{"compound": "Ge5Si11", "space_group": "P1, #1", "system": "(001) face, outermost layer Si, subsurface Ge, Si and Ge", "method": "DFT (r2SCAN)", "work function φ [eV]": 4.51}
{"compound": "Y3Mg5", "space_group": "Cmmm", "system": "(010) surface, ending in Y over 2 Mg", "method": "DFT (r2SCAN)", "work function φ [eV]": 3.50}
{"compound": "ScCrPd6", "space_group": "P4/mmm, #123", "system": "(001) face, outermost layer 2 Pd, subsurface ScPd", "method": "DFT (r2SCAN)", "work function φ [eV]": 4.79}
{"compound": "ZrSb", "space_group": "P213, #198", "system": "(111) face, outermost layer Sb, subsurface 3 Zr", "method": "DFT (r2SCAN)", "work function φ [eV]": 4.16}
{"compound": "Co8Pt3", "space_group": "C2/m, #12", "system": "(010) face, outermost layer Co8Pt3, subsurface Co8Pt3", "method": "DFT (r2SCAN)", "work function φ [eV]": 4.66}
{"compound": "Cu2ZnGeTe2S2", "space_group": "Fmm2, #42", "system": "(001) face, outermost layer half a plane of Cu, subsurface 2 S", "method": "DFT (r2SCAN)", "work function φ [eV]": 4.87}
{"compound": "Ru2CrSn", "space_group": "Fm-3m, #225", "system": "(100) face, outermost layer CrSn, subsurface 2 Ru", "method": "DFT (r2SCAN)", "work function φ [eV]": 3.72}
{"compound": "ScNiRu", "space_group": "Imma", "system": "(011) surface, ending in half a plane of Sc over Ni2Ru", "method": "DFT (r2SCAN)", "work function φ [eV]": 3.25}
{"compound": "B2 SmZn", "system": "(100) face, outermost layer Sm, subsurface Zn", "method": "DFT (r2SCAN)", "work function φ [eV]": 3.17}
{"compound": "Au3SnSb2", "space_group": "I4/mmm, #139", "system": "(101) face, outermost layer half a plane of Sn, subsurface Au", "method": "DFT (r2SCAN)", "work function φ [eV]": 4.55}
{"compound": "ScCr6Ge6", "space_group": "Amm2, #38", "system": "(011) face, outermost layer 2 Ge, subsurface Sc", "method": "DFT (r2SCAN)", "work function φ [eV]": 4.02}
{"compound": "EuNiSi2", "space_group": "Cmcm, #63", "system": "(010) face, outermost layer Eu, subsurface Si", "method": "DFT (r2SCAN)", "work function φ [eV]": 1.97}
{"compound": "TiTa5C4", "space_group": "C2/m, #12", "system": "(001) face, outermost layer Ta, subsurface C and Ta", "method": "DFT (r2SCAN)", "work function φ [eV]": 4.28}
{"compound": "BaSrZn2Sn2", "space_group": "P-3m1, #164", "system": "(0001) face, outermost layer half a plane of Ba, subsurface ZnSn", "method": "DFT (r2SCAN)", "work function φ [eV]": 1.28}
{"compound": "Cr2GaC", "space_group": "P63/mmc, #194", "system": "(0001) face, outermost layer Ga, subsurface Cr", "method": "DFT (r2SCAN)", "work function φ [eV]": 4.88}
{"compound": "Ba3Zn4Si2", "space_group": "C2/m, #12", "system": "(001) face, outermost layer Zn, subsurface Ba", "method": "DFT (r2SCAN)", "work function φ [eV]": 2.50}